With GGA-PBEsol, we obtain for SrPbBiTaO6 (space group Cm, no. 8) (1 + 1 superlattice) a mean Pb–neighbor distance (3 nearest neighbors) of 2.275 angstrom and a mean Sr–neighbor distance (3 nearest neighbors) of 2.574 angstrom.